Task: estimate the MS-B86bl result for a tungsten-on-molybdenum substitution in Al₅Mo (P6₃22) (1 in 6) (remark: doubtful: it includes the strain energy of another functional's geometry).
Answer: substitution energy E_sub 0.50 eV

Task: estimate the hybrid DFT (HSE06) result for a niobium-on-chromium substitution in AlMnCr (I4mm) (1 in 9).
Answer: substitution energy E_sub -0.70 eV

Task: estimate the hybrid DFT (HSE06) result for Zn substituting for Si in MoNi2Si2 (P4/mbm) (1 in 12).
Answer: substitution energy E_sub 1.30 eV

Q: What does hybrid DFT (HSE06) give for a calcium-on-potassium substitution (14-fold site) in PdK₅O₂I (P4/mmm) (1 in 20)?
A: The substitution energy E_sub is -0.38 eV.

Task: estimate the hybrid DFT (HSE06) result for a rubidium-on-cesium substitution in CsNO₂ (P3₁21) (1 in 9) (remark: doubtful: it includes the strain energy of another functional's geometry).
Answer: substitution energy E_sub 0.10 eV

Q: What does PET-OMAD-S (machine-learned potential) give for a silver-on-gold substitution (site 4 of 4) in Al₈Au₄CaSi (P4mm) (1 in 8)?
A: The substitution energy E_sub is 1.07 eV.

Task: estimate the r²SCAN+SOC result for a gold-on-copper substitution in CuY₂Ca (P4/mmm) (1 in 8) (remark: doubtful: it includes the strain energy of another functional's geometry).
Answer: substitution energy E_sub -1.49 eV

Q: What does DFT (PBEsol) give for an arsenic-on-iridium substitution in L10 IrV (P4/mmm) (1 in 16)?
A: The substitution energy E_sub is 0.31 eV.

Q: What does SOGGA give for a silver-on-palladium substitution (11-fold site) in SnPd₇Ge₂ (Fmmm) (1 in 21)?
A: The substitution energy E_sub is 0.97 eV.

Task: estimate the optB88-vdW result for a tantalum-on-hafnium substitution in L21 SnNi₂Hf (1 in 8) (remark: doubtful: it includes the strain energy of another functional's geometry).
Answer: substitution energy E_sub 1.19 eV

Task: estimate the MACE-MPA-0+D3(BJ) (machine-learned potential) result for a bromine-on-oxygen substitution in ferroelectric NbLiO₃ (R3c) (1 in 24).
Answer: substitution energy E_sub 2.93 eV

Q: What does DFT (r2SCAN) give for an oxygen-on-carbon substitution in Mo₂Ta₂CN (P3̄m1) (1 in 4)?
A: The substitution energy E_sub is -0.86 eV.